Simulation summary

WB(001) [I41/amd]/HgCdTe2(001) [P-4m2] [zincblende (100)] interface by r²SCAN+rVV10 with HSE06 band edges (remark: this method failed a lab check: a barrier's change between two metals on one substrate) → electron barrier -0.22 eV, hole barrier 0.65 eV
Sb(0001) on top of olivine-structured Mg2SiO4(100) by r²SCAN+rVV10 with HSE06 band edges → electron barrier 4.23 eV
Cr2AlC(0001) [P63/mmc]/AlPO4(0001) [P3121] interface by r²SCAN+rVV10 with HSE06 band edges (remark: this method failed a lab check: a barrier's change between two metals on one substrate) → electron barrier 2.32 eV, hole barrier 5.52 eV
Rh(111) on top of TiO2(101) (anatase type) by r²SCAN+rVV10 with HSE06 band edges → electron barrier 0.42 eV [observed: Rh on TiO2 (rutile): Schottky barrier for electrons = 0.6 eV (n-type, in air)]
W(111)–SnO monolayer interface by r²SCAN+rVV10 with HSE06 band edges (remark: the sheet didn't stay whole; this method failed a lab check: a barrier's change between two contacts, against spectra) → electron barrier 1.839 eV, hole barrier 2.15 eV
HfRu(100) [Pm-3m]/SrO(100) [Fm-3m] interface by r²SCAN+rVV10 with HSE06 band edges (remark: this method failed a lab check: a barrier's change between two metals on one substrate) → electron barrier 1.57 eV, hole barrier 3.21 eV
Fm-3m HfN(100) on P-4m2 HgCdTe2(001) [zincblende (100)] by r²SCAN+rVV10 with HSE06 band edges (remark: this method failed a lab check: a barrier's change between two metals on one substrate) → electron barrier -0.30 eV, hole barrier 0.73 eV
TiGe2(010) [Fddd]/ZrS2(0001) [P-3m1] interface by r²SCAN+rVV10 with HSE06 band edges (remark: this method failed a lab check: a barrier's change between two metals on one substrate) → electron barrier 0.22 eV, hole barrier 1.45 eV
Fe(110)–WSSe monolayer (S side down) interface by r²SCAN+rVV10 with HSE06 band edges (remark: this method failed a lab check: a barrier's change between two contacts, against spectra) → electron barrier 0.641 eV, hole barrier 1.289 eV
Co(111) [Fm-3m]/Si3N4(0001) [P63/m] interface by r²SCAN+rVV10 with HSE06 band edges (remark: this method failed a lab check: a barrier's change between two metals on one substrate) → electron barrier 4.27 eV, hole barrier 1.52 eV
TiSe contact on Si(100) by r²SCAN with HSE06 band edges (remark: this method failed its lab check) → electron barrier 0.58 eV, hole barrier 0.54 eV
Fm-3m Pd(110) on Pnma Rb2ZnCl4(010) by r²SCAN+rVV10 with HSE06 band edges (remark: this method failed a lab check: a barrier's change between two metals on one substrate) → electron barrier 2.09 eV, hole barrier 3.87 eV
Im-3m Ra(100) on F-43m AlAs(110) by r²SCAN+rVV10 with HSE06 band edges (remark: this method failed a lab check: a barrier's change between two metals on one substrate) → electron barrier 0.69 eV, hole barrier 1.28 eV
HfGe contact on 6H-SiC(0001) by r²SCAN with HSE06 band edges (remark: this method failed its lab check) → electron barrier 0.88 eV, hole barrier 2.03 eV
Nb(100) [Im-3m]/Si2CN4(100) [Aea2] interface by r²SCAN+rVV10 with HSE06 band edges (remark: this method failed a lab check: a barrier's change between two metals on one substrate) → electron barrier 2.87 eV, hole barrier 2.89 eV
TaPd2 on SiGe(001) by r²SCAN with HSE06 band edges (remark: this method failed its lab check) → electron barrier 0.73 eV, hole barrier 0.30 eV